formula, space group, lab value, functional, result
B4P3N, P-43m, -, PET-OMAD-S (machine-learned potential), shear modulus (Hill average) 179.8 GPa; Young's modulus (Hill average) 411.5 GPa; highest zone-centre vibration of the computed cell 877.5 cm⁻¹; energy of mixing from BN and BP in the F-43m structure 330.1 meV/atom
Co3Ag, "I4/mmm, No. 139", -, MACE-MPA-0 (machine-learned potential), shear modulus (Hill average) 55.59 GPa; Young's modulus (Hill average) 150.0 GPa; elastic constant C11 197.3 GPa; elastic constant C12 159.5 GPa; elastic constant C13 137.7 GPa; elastic constant C33 228.8 GPa
zinc-blende GaAs, F-43m, "shear modulus 47 GPa (polycrystal, 298 K), Young's modulus 116 GPa, C11 118 GPa (zincblende), C12 53.4 GPa (300 K), C44 60 GPa (zincblende, 298 K), Poisson's ratio 0.24", GFN1-xTB (tight binding), shear modulus (Hill average) 23.42 GPa; Young's modulus (Hill average) 61.71 GPa; elastic constant C11 80.93 GPa; elastic constant C12 44.06 GPa; elastic constant C44 27.48 GPa; Poisson's ratio (Hill average) 0.318
TaVNbTe6, "Cm, No. 8", -, MACE-MPA-0 (machine-learned potential), shear modulus (Hill average) 19.58 GPa; Young's modulus (Hill average) 49.10 GPa; highest zone-centre vibration of the computed cell 240.4 cm⁻¹; energy of mixing from Ta2NbTe6 and V2NbTe6 in the C2/m structure 8.197 meV/atom